Simulation summary

monoclinic ZrO2, complex formed by a scandium atom occupying a zirconium lattice site and an yttrium atom occupying a zirconium lattice site, charge -1, spin 1/2, about C1 symmetry, nucleus: Sc with 7 O at 2.08 to 2.28 Å, part of the defect, 2.15 Å from the atom with the most spin / DD-PBE0 on HSE06 geometries (remark: not checked against measurements; this charge is never the stable one) / nuclear quadrupole coupling constant of ⁴⁵Sc 7.04 MHz
monoclinic HfO2 (space group P2_1/c, monoclinic), complex formed by a scandium atom occupying a hafnium lattice site and an yttrium atom occupying a hafnium lattice site, charge -1, spin 1/2, about C1 symmetry, nucleus: Sc with 7 O at 2.06 to 2.26 Å, part of the defect, 2.15 Å from the atom with the most spin / r2SCAN on HSE06 geometries (remark: not checked against measurements; this charge is never the stable one) / nuclear quadrupole coupling constant of ⁴⁵Sc 6.94 MHz